First-principles data

With r2SCAN, we obtain for the (100) surface of Ti2Pd5 (C2/c) a work function of 4.22 eV.
Calculations on the (01-11) surface of Zr2N2Te (P-3m1) with r2SCAN yield a work function of 4.48 eV.
With PBEsol, we obtain for the (111) facet of HfZr2Ge (P4_2/n, tetragonal) a work function of 3.94 eV.
With r2SCAN, we obtain for the (110) facet of ThNiGe2 (Cmcm, orthorhombic) (no spin) a work function of 3.19 eV.
With r2SCAN, we obtain for the (21-30) facet of Cu6As (P6_3/m, hexagonal) a work function of 4.46 eV.
Calculations on the (10-10) facet of Sc4AlN3 (P6_3/mmc, hexagonal) with r2SCAN yield a work function of 2.99 eV.
With r2SCAN, we obtain for the (01-18) surface of Zr9C6As4 (R-3m) a work function of 3.71 eV.
Calculations on the (001) facet of HfNb3Se2 (C2/m, monoclinic) with r2SCAN+rVV10 yield a work function of 3.39 eV.
Calculations on the (001) facet of Cu3Al2 (Cmcm, orthorhombic) with r2SCAN yield a work function of 4.72 eV.
With r2SCAN, we obtain for the (211) surface of BaHg (Pm-3m) a work function of 2.39 eV.
With r2SCAN, we obtain for the (10-10) facet of Mg2Zn (P6_3/mmc, hexagonal) a work function of 3.61 eV.
Calculations on the (113) facet of Ta2Ir5Pd (P4/mmm, tetragonal) with r2SCAN yield a work function of 4.91 eV.
Calculations on the (310) surface of InSn4Bi (C2/m) with RPBE yield a work function of 3.80 eV.
With r2SCAN, we obtain for the (301) facet of B27-titanium monoboride a work function of 4.09 eV.
With r2SCAN, we obtain for the (210) surface of ZrRuB (Pmma) a work function of 3.47 eV.
With r2SCAN, we obtain for the (001) facet of LaRuGe (I4/mmm, tetragonal) a work function of 2.40 eV.
With r2SCAN, we obtain for the (130) surface of Mo3Ge2Si4 (Immm) a work function of 4.14 eV.
Calculations on the (02-21) facet of Y6Pt7Cu (R-3, rhombohedral) with r2SCAN yield a work function of 3.04 eV.
With r2SCAN, we obtain for the (114) surface of Pt2Ge (I4/mmm) a work function of 5.06 eV.
Calculations on the (112) surface of HfNbSi (I4/mmm) with r2SCAN yield a work function of 4.33 eV.
Calculations on the (101) facet of Zr2Mo2C3 (C2/m, monoclinic) with r2SCAN yield a work function of 3.71 eV.
Calculations on the (201) surface of WGe (P213) with r2SCAN yield a work function of 4.54 eV.
With r2SCAN, we obtain for the (001) facet of Pt2Zn (Pmma, orthorhombic) a work function of 5.22 eV.
With r2SCAN, we obtain for the (112) facet of HfNiB (Pnma, orthorhombic) (no spin) a work function of 4.09 eV.